DFT results

When PtIrBr7 (No. 12) is calculated with r²SCAN+rVV10, the formation energy is -0.34 eV per atom.

We ran r²SCAN on beta-beryllia and found that its density is 2.92 g/cm³, its energy above competing phases is 15 meV/atom and its cohesive energy is 6.28 eV/atom. Experimentally, it has a density of 2.69 g/cm³ (rutile, high-temperature form, above about 2050 C). Experimentally, BeO (hexagonal, P63mc) has a cohesive energy of 6.0403 eV per atom (0 K).